With r2SCAN+U, we obtain for NpNaK₂O₄ (P2/m) a 3p orbital population per K atom (occupied states) of 5.9, a DOS-weighted average of E − E_VBM over occupied K 3p states of -13.79 eV, a 6d orbital population per Np atom (occupied states) of 1.6, a DOS-weighted average of E − E_VBM over occupied Np 6d states of -3.71 eV, a 5f orbital population per Np atom (occupied states) of 3.7 and a DOS-weighted average of E − E_VBM over occupied Np 5f states of -1.64 eV.

With DFT-r2SCAN, we obtain for LaP₅ (P2₁/m) a 5d orbital population per La atom (occupied states) of 1.9, a DOS-weighted average of E − E_VBM over occupied La 5d states of -3.27 eV, a 4f orbital population per La atom (occupied states) of 0.2, a DOS-weighted average of E − E_VBM over occupied La 4f states of -1.98 eV, a 3p orbital population per P atom (occupied states) of 3.5 and a DOS-weighted average of E − E_VBM over occupied P 3p states of -4.08 eV.

Calculations on Y3Pt2 (R-3) with DFT-r2SCAN yield a 4d orbital population per Y atom (occupied states) of 2.0, a normalized first moment of the occupied Y 4d projected density of states about EF of -2.39 eV, a 5d orbital population per Pt atom (occupied states) of 9.0 and a normalized first moment of the occupied Pt 5d projected density of states about EF of -3.67 eV.

With DFT-r2SCAN, we obtain for RhCa₂N₂ (C2/m) a 4d orbital population per Rh atom (occupied states) of 7.8, a normalized first moment of the occupied Rh 4d projected density of states about EF of -3.17 eV, a 2p orbital population per N atom (occupied states) of 4.4 and a normalized first moment of the occupied N 2p projected density of states about EF of -3.22 eV.